DFT results

r2SCAN meta-GGA run on a-InGaZnO₄ at a low density of 5.53 g/cm³, In atom (neighbours O at 2.07, 2.15, 2.23, 2.24, 2.25 and 2.34 Å; nearest metal Ga at 3.09 Å; 4.01 Å from the defect) at an O vacancy (charge +1; the missing O was bonded to 2 In and 1 Zn; nearest metals In at 2.1 Å, In at 2.1 Å, Zn at 2.7 Å, Zn at 3.6 Å and Zn at 3.7 Å) (remark: a learned potential made the glass; it may ionize in a larger cell; this form is never the stable one in HSE06) finished: local s spin magnetization inside the PAW sphere = 0.002 electrons, p-projected spin density integrated over the atomic PAW sphere = -0.001 electrons, d-orbital spin population in the atom's PAW sphere = 0.000 electrons